Computed values

DFT (r2SCAN) predicts that ZnSe (F-43m) (in shear on (111) along [1-10], other stresses relaxed) has a lowest phonon frequency (over a small supercell's wavevectors without the translations, negative if imaginary, at 35% shear strain) of 1.02 THz.
DFT (r2SCAN) gives Ru (ruthenium metal) (#225) (tensile loading in the [210] direction, uniaxial stress state) (remark: past the first instability in r2SCAN) a lowest phonon frequency (over a small supercell's wavevectors without the translations, negative if imaginary, at 7.5% tensile strain) of -2.56 THz, a lowest phonon frequency (over a small supercell's wavevectors without the translations, negative if imaginary, at 10% tensile strain) of -3.62 THz and a lowest phonon frequency (over a small supercell's wavevectors without the translations, negative if imaginary, at 15% tensile strain) of -4.44 THz.
r2SCAN+rVV10 gives Sb2Te3 (antimony tritelluride) (#166) (tetradymite structure, stretched along [0001] under uniaxial stress) a lowest phonon frequency (over a small supercell's wavevectors without the translations, negative if imaginary, at 8.8% tensile strain) of 0.81 THz.
DFT (r2SCAN) predicts that TiN (Fm-3m) (in shear on (111) along [11-2], other stresses relaxed) has a lowest phonon frequency (over a small supercell's wavevectors without the translations, negative if imaginary, at 14% shear strain) of 1.94 THz.